Crystal & Case & Theory & Remark & Leaving-group distance d(Te–O_lg) at the attacked Te [angstrom] & Internuclear distance r between the attacked tellurium and the oxygen of the attacking molecule [angstrom] & r(O_mol···H_transferred) [angstrom] & Distance between the leaving O and the transferred H [angstrom] \\
\hline
non-crystalline TeO2 & reaction Te-O + H2O → Te-OH + H-O of one molecule with one Te-O bond, in the final state of the reaction at Te in 4-fold O coordination, cleaving a typical 2.02 Å bond to O that linked 2 Te at an angle of 119° & r²SCAN+rVV10 & a learned potential made the glass; the attacked bond doesn't fully break & 2.25 & 1.94 & 3.20 & 1.00 \\